## CuKS (Pnma)
r2SCAN+rVV10 with independent particles and HSE06's gap, at long wavelengths results
IPA birefringence Δn(0) in the static limit: 0.328
static refractive index in the independent-particle approximation: 1.94

## CsMoO6As (Fddd)
r2SCAN with independent particles and HSE06's gap, at long wavelengths results
IPA birefringence Δn(0) in the static limit: 0.085
static refractive index in the independent-particle approximation: 1.86

## RbBr2Cl (Pmc21)
r2SCAN+rVV10 with independent particles and HSE06's gap, at long wavelengths results
IPA birefringence Δn(0) in the static limit: 0.763
static refractive index in the independent-particle approximation: 2.08

## AgMoO2(AsO4) (Pna21)
r2SCAN with independent particles and HSE06's gap, at long wavelengths results
IPA birefringence Δn(0) in the static limit: 0.196
static refractive index in the independent-particle approximation: 2.08

## TaCu2RbS4 (Pma2)
r2SCAN with independent particles and HSE06's gap, at long wavelengths results
IPA birefringence Δn(0) in the static limit: 0.217
static refractive index in the independent-particle approximation: 2.17

## BiNH2Se (Immm)
r2SCAN with independent particles and optB86b-vdW's gap, at long wavelengths results
IPA birefringence Δn(0) in the static limit: 4.034
static refractive index in the independent-particle approximation: 4.38

## ZnLi2GeS4 (Pmn21)
r2SCAN with independent particles and HSE06's gap, at long wavelengths results
IPA birefringence Δn(0) in the static limit: 0.026
static refractive index in the independent-particle approximation: 2.16

## Ti5MgSb2O16 (Cmmm)
r2SCAN with independent particles and HSE06's gap, at long wavelengths results
IPA birefringence Δn(0) in the static limit: 0.190
static refractive index in the independent-particle approximation: 2.23